When MoPt (P4/mmm) is calculated with r2SCAN+SOC, the electronic DOS in a window of about ±0.2 eV centered on the Fermi energy is 0.822 states/eV per atom.
We ran PBEsol on ZrCo2Si2 (I4/mmm) and found that its electronic DOS in a window of about ±0.2 eV centered on the Fermi energy is 0.506 states/eV per atom, its intraband plasma frequency ω_p (isotropic average) is 4.403 eV, its unscreened plasma energy in the basal plane is 3.688 eV, its ω_p ∥ c is 5.563 eV, its direction-averaged ρλ is 12.34 10⁻¹⁶ Ω m² and its ρ_0λ within the basal plane is 16.28 10⁻¹⁶ Ω m².
When Pt3Y2Si (R-3m, No. 166) is calculated with PBEsol, the electronic DOS in a window of about ±0.2 eV centered on the Fermi energy is 0.392 states/eV per atom, the polycrystalline shear modulus in the Voigt-Reuss-Hill approximation is 81.42 GPa, the E_VRH is 210.5 GPa, the C11 is 313.2 GPa, the C12 is 99.06 GPa and the C13 is 100.7 GPa.
When Ag2RhTi (I4/mmm, No. 139) (at 4.5 GPa) is calculated with rev-vdW-DF2, the electronic DOS in a window of about ±0.2 eV centered on the Fermi energy is 0.438 states/eV per atom and the mean magnitude of the group velocity on the Fermi surface is 3.989 10⁵ m/s.
When GaZnTiLi (Pmmm, No. 47) is calculated with r2SCAN+D3(BJ)-ATM, the electronic DOS in a window of about ±0.2 eV centered on the Fermi energy is 0.462 states/eV per atom and the mean magnitude of the group velocity on the Fermi surface is 4.394 10⁵ m/s.
We ran PBEsol+SOC on PtMn2W (P4/mmm, No. 123) (uniaxially strained by +1.6% along [110], zero transverse strain) and found that its electronic DOS in a window of about ±0.2 eV centered on the Fermi energy is 0.825 states/eV per atom, its maximum atom-resolved spin moment is 1.224 μB and its largest orbital moment magnitude on any atom is 0.020 μB.
We ran r²SCAN on Nb2CuS5O (P1, No. 1) (+3% strain applied along the [010] axis) and found that its electronic DOS in a window of about ±0.2 eV centered on the Fermi energy is 0.289 states/eV per atom, its strain energy E_s is 3.076 meV atom⁻¹ and its uniaxial stress σ (positive in tension) is 1.523 GPa.
When GaZnNiRu (F-43m, No. 216) is calculated with vdW-DF2, the electronic DOS in a window of about ±0.2 eV centered on the Fermi energy is 0.458 states/eV per atom, the mean magnitude of the group velocity on the Fermi surface is 4.754 10⁵ m/s, the intraband plasma frequency ω_p (isotropic average) is 4.779 eV and the direction-averaged ρλ is 12.32 10⁻¹⁶ Ω m².